DFT results

## amorphous multicomponent oxide with In, Ga and Zn cations in a mole ratio of 2:1:2, O atom (bonded to 1 In, 1 Ga and 2 Zn; to 1 Ga and 2 Zn without the defect; 2.80 Å from the defect) at interstitial H (charge -1; as a hydroxyl; nearest metals Zn at 2.4 Å, In at 2.5 Å, Zn at 2.7 Å, Zn at 2.7 Å and In at 2.9 Å)
r²SCAN results
remark: not checked against measurements; a learned potential made the glass; metals trap two of the electrons, and in HSE06 such forms are almost never as stable as charge +1; includes a lasting rearrangement of the glass; without the cell's charged background, about 0.2 eV higher per unit of positive charge; with the core hole its sign may differ
O 1s binding energy shift in the initial-state approximation, relative to the O mean in the pristine film: 0.26 eV
defect-induced initial-state shift in the O 1s binding energy of the same atom: 0.65 eV

## a-InGaZnO4, O atom (bonded to 1 In, 1 Ga and 2 Zn; 2.91 Å from the defect) at an O vacancy holding one H (charge +1; as H on metal; the missing O was bonded to 1 Ga and 2 Zn; nearest metals Zn at 1.8 Å, Zn at 2.6 Å, Ga at 3.5 Å, Zn at 3.6 Å and Zn at 3.6 Å)
r²SCAN results
remark: not checked against measurements; a learned potential made the glass; includes a lasting rearrangement of the glass; without the cell's charged background, about 0.2 eV higher per unit of positive charge; with the core hole its sign may differ
O 1s binding energy shift in the initial-state approximation, relative to the O mean in the pristine film: -0.06 eV
defect-induced initial-state shift in the O 1s binding energy of the same atom: -0.24 eV

## amorphous multicomponent oxide with In, Ga and Zn cations in a mole ratio of 1:1:4, O atom (neighbours Ga at 1.81 Å (which has 4 O), Zn at 1.94 Å (4 O), Ga at 1.98 Å (4 O); 2.94 Å from the defect) at an O vacancy (charge 0; the missing O was bonded to 1 In, 1 Ga and 2 Zn; nearest metals Ga at 1.6 Å, Zn at 1.7 Å, In at 2.4 Å, Zn at 2.6 Å and Zn at 3.3 Å)
r²SCAN results
remark: not checked against measurements; a learned potential made the glass; with the core hole its sign may differ
O 1s binding energy shift in the initial-state approximation, relative to the O mean in the pristine film: -0.35 eV
defect-induced initial-state shift in the O 1s binding energy of the same atom: -0.35 eV

## amorphous Ga-Zn mixed oxide with a molar Ga-to-Zn ratio of 2:1, O atom (bonded to 2 Ga and 1 Zn; 3.74 Å from the defect) at an O vacancy holding one H (charge +1; as H on metal; the missing O was bonded to 3 Ga; nearest metals Ga at 1.8 Å, Ga at 2.0 Å, Ga at 2.3 Å, Ga at 3.3 Å and Zn at 3.4 Å)
r²SCAN results
remark: not checked against measurements; a learned potential made the glass; without the cell's charged background, about 0.2 eV higher per unit of positive charge; with the core hole its sign may differ
O 1s binding energy shift in the initial-state approximation, relative to the O mean in the pristine film: -0.41 eV
defect-induced initial-state shift in the O 1s binding energy of the same atom: 0.01 eV

## amorphous multicomponent oxide with In, Ga and Zn cations in a mole ratio of 1:3:6, O atom (bonded to 2 Ga and 1 Zn; 3.49 Å from the defect) at an O vacancy holding two H (charge +2; as one H on metal and a hydroxyl; the missing O was bonded to 1 In, 1 Ga and 1 Zn; nearest metals Ga at 2.1 Å, Zn at 2.5 Å, In at 2.7 Å, Zn at 3.3 Å and Ga at 3.5 Å)
r²SCAN results
remark: not checked against measurements; a learned potential made the glass; without the cell's charged background, about 0.2 eV higher per unit of positive charge; with the core hole its sign may differ
O 1s binding energy shift in the initial-state approximation, relative to the O mean in the pristine film: 0.01 eV
defect-induced initial-state shift in the O 1s binding energy of the same atom: 0.07 eV

## amorphous In-Ga-Zn oxide (In:Ga:Zn = 4:2:3), O atom (neighbours Ga at 1.87 Å (which has 4 O), In at 2.13 Å (6 O), In at 2.16 Å (5 O)), defect-free, quenched sample 6
r²SCAN results
remark: not checked against measurements; a learned potential made the glass
O 1s binding energy shift in the initial-state approximation, relative to the O mean in the pristine film: -0.01 eV

## a-Ga2O3, O atom (bonded to 3 Ga; 3.17 Å from the defect) at an O vacancy holding two H (charge +2; as one H on metal and a hydroxyl; the missing O was bonded to 3 Ga; nearest metals Ga at 1.8 Å, Ga at 1.9 Å, Ga at 2.2 Å, Ga at 2.8 Å and Ga at 2.9 Å)
r²SCAN results
remark: not checked against measurements; a learned potential made the glass; without the cell's charged background, about 0.2 eV higher per unit of positive charge; with the core hole its sign may differ
O 1s binding energy shift in the initial-state approximation, relative to the O mean in the pristine film: 0.56 eV
defect-induced initial-state shift in the O 1s binding energy of the same atom: 0.16 eV

## amorphous In-Zn mixed oxide with a molar In-to-Zn ratio of 1:2, O atom (bonded to 2 In and 1 Zn; to 2 In and 2 Zn without the defect; 1.55 Å from the defect) at interstitial H (charge -1; as a hydroxyl; nearest metals Zn at 2.3 Å, Zn at 2.4 Å, Zn at 2.5 Å, In at 2.8 Å and Zn at 3.0 Å)
r²SCAN results
remark: not checked against measurements; a learned potential made the glass; metals trap two of the electrons, and in HSE06 such forms are almost never as stable as charge +1; without the cell's charged background, about 0.2 eV higher per unit of positive charge; with the core hole its sign may differ
O 1s binding energy shift in the initial-state approximation, relative to the O mean in the pristine film: -0.36 eV
defect-induced initial-state shift in the O 1s binding energy of the same atom: -0.21 eV